Simulation summary

r²SCAN+rVV10 run on CuIn2Se3Br (P1) finished: energy of formation = -0.60 eV/atom
r²SCAN run on HgOs3O9 (P-3m1) finished: energy of formation = -0.86 eV/atom
r²SCAN+rVV10 run on CdI₃ (Pmmn) finished: energy of formation = -0.46 eV/atom
r²SCAN+rVV10 run on SnNa₅Sb₄ (P4/m) finished: energy of formation = -0.38 eV/atom
r²SCAN+D4 run on Y₂CCl₃ (C2/m) finished: energy of formation = -2.03 eV/atom
r²SCAN run on NaPdH (P4/mmm) finished: energy of formation = -0.23 eV/atom
r²SCAN run on ordered CuTe₀.₅Se₀.₅ (P4mm) finished: energy of formation = -0.12 eV/atom
r²SCAN+rVV10 run on AgSr₂O₃ (Immm) finished: energy of formation = -2.17 eV/atom
HSE06 run on AgKS (Cmcm) finished: energy of formation = -0.76 eV/atom
r²SCAN+rVV10 run on MgK₂GeCl₆ (Fm3̄m) finished: energy of formation = -1.85 eV/atom
r²SCAN run on CuZn2ScS4 (R3m) finished: energy of formation = -1.16 eV/atom
r²SCAN run on OsSiTe (Pmn2₁) finished: energy of formation = -0.08 eV/atom